Computed values

We ran VASP (PBE) on Ge in the Si(001) surface at a strain of +2% and As chemical potential Δμ = −0.1 eV and found that its surface energy γ is 0.484 J m⁻², its chemical potential for surface clearing is -0.836 eV, its mean surface stress ⟨f⟩ is 1.72 N/m, its distance in chemical potential to a phase boundary is 0.72 eV and its segregation energy E_seg is -0.0869 eV.